## triclinic C10H14Cl2MnN2O2 (space group #2)
r²SCAN+rVV10 results
formation energy from the elements: -0.39 eV atom⁻¹